Simulation summary

When the magnesium fluoride MgF₂ [#10] (temperature: 800) is calculated with PET-MAD, by classical dynamics, the mean α_L (300–800 K) from uMLIP molecular dynamics is 5.9 ppm/°C.